DFT results

r²SCAN+rVV10 gives LaPtH4 [Immm] a Drude plasma energy (maximum over directions) of 4.20 eV and a plasma frequency ratio (largest/intermediate) of 1.4.

r²SCAN+rVV10 predicts that Cr2SeS2 [C2/m] has a mean atomic volume of 18.3 Å³ per atom.

vdW-DF-cx gives BaHSCl [C2/m] a mean atomic volume of 27.1 Å³ per atom.

HSE06 with spin-orbit coupling predicts that KAsSe2 [Ama2] has a HSE06 spin splitting at the conduction band minimum of 42 meV, a HSE06+SOC band gap of 2.52 eV, a HSE06 spin-splitting energy ΔE at the VBM of 125 meV, an E_g^dir − E_g (HSE06+SOC) of 0.06 eV and a HSE06 VBM valley splitting of 125 meV.

DFT (r2SCAN) predicts that CaTiSiO5 [C2/c] has a net magnetization of 0.00 μB per atom.

DFT (r2SCAN) gives TiNbGaC [P6_3mc] a volumetric mass density of 6.62 g cm⁻³, a formation energy with respect to competing phases of -24 meV atom⁻¹, a cohesive energy of 6.15 eV atom⁻¹ and a DOS at E_F of 0.28 per eV per atom.

r²SCAN+rVV10 predicts that NH3OF4 [R3m] has an E_form of -1.26 eV atom⁻¹.

r²SCAN+rVV10 predicts that Bi6O4S5 [I4/mmm] has a CBM effective mass of 0.25 m₀.

r²SCAN+rVV10 predicts that TlAu(SeO4)2 [C2/m] has a volumetric mass density of 6.39 g cm⁻³, a formation energy with respect to competing phases of 26 meV atom⁻¹ and a cohesive energy of 3.49 eV atom⁻¹.

r²SCAN with the coupling to phonons gives TiCu2Hg [Fm-3m] a r2SCAN Sommerfeld coefficient of 6.70 mJ/(mol K²).

DFT-LDA predicts that Rb2K(TeO3)F [Cm] has a volumetric mass density of 4.29 g cm⁻³.

r²SCAN+rVV10 gives ZnSe6 [C2] a hot-electron energy loss rate due to polar optical phonons of 0.246 eV/ps, a hot-electron polar optical phonon emission time of 43.8 fs, a hot-electron effective mass of 0.398 m₀, a hot-hole energy loss rate via polar optical phonon emission of 0.381 eV/ps, a hot-hole polar optical phonon emission time of 28.7 fs and a m* of hot holes of 0.732 m₀.

DFT (r2SCAN) gives Ti2Pd3Pt3 [P63/mmc] a volumetric mass density of 13.94 g cm⁻³, a formation energy with respect to competing phases of -28 meV atom⁻¹, a cohesive energy of 5.66 eV atom⁻¹ and a DOS at E_F of 0.23 per eV per atom.

DFT (r2SCAN) predicts that Rb3AgPdO4 [Cmcm] has an E_form of -1.03 eV atom⁻¹.

r²SCAN+rVV10 predicts that AgPb2InS4 [C2/m] has a mean atomic volume of 22.9 Å³ per atom.

DFT (r2SCAN) gives ordered Na0.5Li0.5H [R-3m] an E_form of -0.33 eV atom⁻¹.

r²SCAN, an upper bound gives double perovskite Sr2DyNbO6 an energy gain from the polar distortion of 0.0 meV atom⁻¹ and a polarization switching barrier of 0.0 meV atom⁻¹.

DFT (r2SCAN) gives copper iron disulfide [I-42d] a maximum local moment m_max of 3.36 Bohr magnetons, a spontaneous magnetization of 0.00 T and an energy of the lowest non-ferromagnetic order relative to the ferromagnetic state of -392 meV per magnetic atom. In experiments on it, the ordered moment is 3.8 μB (chalcopyrite, for Fe).

DFT (r2SCAN) gives CaBe2Cl6 [C2/c] a high-frequency dielectric constant of 2.78.

DFT (r2SCAN) predicts that hexagonal Rb3Sb [P63/mmc] has a calculated E_g^dir of 0.58 eV. Measurements on Rb3Sb (cubic, Li3Bi type, Fm-3m) find a band gap of 1.0 eV (p-type).

hybrid DFT (HSE06) gives boron fluoride oxide [Pmn2_1] a calculated E_g of 11.15 eV.

G₀W₀@r²SCAN (with r²SCAN's spin-orbit coupling added) gives IrTe6I3 [R-3c] a calculated lowest direct G₀W₀ quasiparticle gap including SOC of 1.19 eV and a calculated difference between the direct and fundamental band gaps (G0W0+SOC) of 0.00 eV.

hybrid DFT (HSE06) gives KBeP [P6_3/mmc] a net magnetization of 0.00 μB per atom.

DFT (PBEsol) predicts that Cs3MgGa8 [I-4m2] has a mean atomic volume of 26.7 Å³ per atom.